{"formula": "TlOsOCl4", "sg": "C2/m", "xc": "r2SCAN+rVV10", "shortest Os nearest-neighbour distance [Å]": 1.841, "distance from Os to its farthest first-shell neighbor [Å]": 1.841}